Calculated properties

When Li2Be5P4 (P-42m) (element: P) is calculated with an NMR calculation (GIPAW in r2SCAN-L, calibrated on measured shifts), the δ(³¹P) is -457 ppm.